First-principles data

1. Pb3Nb2O8 (space group R-3m), fixed Ba3Nb2O8 cell: HSE06 average distance from each atom to its closest neighbor 1.972 Å, mean radius of the first coordination shell around the lead site 2.601 Å